TASK gives interstitial O near the interface of amorphous Al2O3 on amorphous In3GaZn2O8 (2.9 Å into the amorphous Al2O3 from interface 2, bonded to 2 Al + 1 In at charge +2, bonded to 2 Al + 1 Zn at charge -2) (remark: one site in one model; a metastable level in HSE06; the defect moves or rebonds away from this site; its depth differs with its charge; the same calculation in HSE06 missed its lab check) an ε(0/-1) − E_VBM, a-In3GaZn2O8 of 0.91 eV.

r²SCAN gives Hf-site Ga near the a-HfO2/a-In3GaZn2O8 interface (0.1 Å into the amorphous In3GaZn2O8 from interface 1, at a site bonded to 6 O) (remark: one site in one model; the glass itself may hold the carrier; involves a charge at which the stack's own anions bond to each other; the same calculation in HSE06 missed its lab check) an ε(+1/-1) − E_VBM, a-In3GaZn2O8 of 0.37 eV.